r2SCAN+U predicts that A-site-ordered perovskite CaCu3Fe4O12 (No. 204) has a ⟨q_Bader⟩(Ca) of 1.62 e, a ⟨q_Bader⟩(Cu) of 1.29 e, a ⟨q_Bader⟩(Fe) of 1.95 e and a ⟨q_Bader⟩(O) of -1.11 e.
r2SCAN gives tetragonal La2MgCoAl (No. 123) a shear modulus of 22.9 GPa, a Young's modulus of 59.7 GPa, a Poisson's coefficient ν of 0.30, a mass density of 4.85 g/cm³, a bulk modulus B of 50.1 GPa and a universal anisotropy factor A_U of 0.91.
r2SCAN gives Y6P2SeS3 (C2/m) an electric field gradient V_zz at P of 0.46 ×10²¹ V/m², an EFG asymmetry parameter η at the P site of 0.48, an electric field gradient V_zz at Se of 1.15 ×10²¹ V/m² and an EFG asymmetry parameter η at the Se site of 0.07.
r2SCAN+U gives trigonal Na3NiOs2O9 (No. 164) a nickel 3d occupation number per atom of 8.1, a Ni 3d-band center vs. E_F (occupied states) of -3.93 eV, an osmium 5d occupation number per atom of 5.0, an Os 5d-band center vs. E_F (occupied states) of -6.23 eV, an oxygen 2p occupation number per atom of 4.9 and an O 2p-band center vs. E_F (occupied states) of -4.18 eV.
r2SCAN+U gives orthorhombic Mn2HfTaO8 (No. 65) a shear modulus of 98.9 GPa, a Young's modulus of 255 GPa, a Poisson's coefficient ν of 0.29, a mass density of 7.49 g/cm³, a bulk modulus B of 197 GPa and a universal anisotropy factor A_U of 1.8.
r2SCAN gives orthorhombic KCdPO4 (No. 63) an electron effective mass along [010] of 0.39 m_0, an electron m* (∥ c) of 0.44 m_0 and an electron effective mass along a of 0.47 m_0.
r2SCAN gives Am3NbO6 (P21/c) a spacing between the uppermost valence band and the next one of like spin of 0.00 eV.
HSE06 predicts that tetragonal Mg3P2 (No. 137) has a calculated band gap of 2.11 eV. In experiments on Mg3P2 (Ia-3), the band gap is 1.6 eV (approximate value).